dissociation of adsorbed CH₃N into adsorbed CH₂N and H on the Al/Ir-terminated IrAl(110) surface / r2SCAN+rVV10//rev-vdW-DF2 (remark: the same calculation in rev-vdW-DF2 missed its lab check) / activation barrier from the adsorbed reactant 0.74 eV
surface reaction cyclo[CH(O)CHCHCHCH](a) → CHCHCHCHCHO(a) on the Ru(0001) facet / optB88-vdW//rev-vdW-DF2 (remark: the same calculation in rev-vdW-DF2 missed its lab check) / activation barrier from the adsorbed reactant 0.69 eV